Computed values

At the r²SCAN+rVV10 level, a 5-atom Ag cluster on bare Si(100), with buckled dimers (p(2×2)) (lowest flat-lying form) shows a shortest Ag-Ag distance within the cluster of 2.74 Å, a shortest distance to a surface Si atom of 2.55 Å, a net Bader charge on the cluster of 0.17 e, a net Hirshfeld spin moment on the cluster of 0.0 μB and an adhesion energy against the free cluster frozen in this shape (positive if bound) of 9.42 eV.